Calculated properties

When adsorbed H on SiCl-precovered (8.6 nm⁻²) Ni-terminated δ-Ni₂Si(100) (cell axes ordered b < a < c) (supercell area of 1.05 nm²) is calculated with rev-vdW-DF2 (remark: an adsorbed state may be short-lived; the layer has a lower arrangement that the search missed), the shortest H–Ni bond length between adsorbate and surface is 1.57 Å and the shortest H–Si bond length between adsorbate and surface is 1.77 Å.